O-covered Mo(110) (0.50 ML, threefold sites, 2×1), O atom (bonded to C; O-C 1.15 Å; one of 3 alike) of intact adsorbed W(CO)6, 0.89 nm⁻² coverage by r2SCAN ΔSCF on r2SCAN+rVV10 geometries (remark: its lab check passed, but had no case like this; at best metastable, as a reacted form is lower; a charge-transfer final state, so the main line may lie higher) -> O 1s core-level binding energy relative to E_F (calibrated against one experimental peak) 532.39 eV